First-principles data

formula; case; functional; remark; segregation energy at the most stable site, relative to a substitutional site in bulk NiAl (negative = favorable segregation) [eV]
Ni-for-Al substitution at the Σ5 (210)[001] symmetric tilt grain boundary in NiAl of CsCl type; one antisite atom per 0.73 nm²; DFT (PBEsol); not checked against measurements; -0.27